{"compound": "Al8CsMg4P3Te12", "space_group": "#82", "method": "r²SCAN", "bulk modulus [GPa]": 35}
{"compound": "GeLa2Na2O10Ti2", "space_group": "#139", "method": "r²SCAN", "bulk modulus [GPa]": 135}
{"compound": "CaO6Sr3Zr", "space_group": "#167", "method": "r²SCAN", "bulk modulus [GPa]": 98}
{"compound": "H2O5Zr2", "space_group": "#14", "method": "r²SCAN", "bulk modulus [GPa]": 110}
{"compound": "STa", "space_group": "#166", "method": "r²SCAN+rVV10", "bulk modulus [GPa]": 64}
{"compound": "AcLaN2", "space_group": "#33", "method": "r²SCAN+rVV10", "bulk modulus [GPa]": 86}
{"compound": "MoSiTc2", "space_group": "#225", "method": "r²SCAN", "bulk modulus [GPa]": 290}
{"compound": "Al2Co", "space_group": "#227", "method": "r²SCAN", "bulk modulus [GPa]": 144}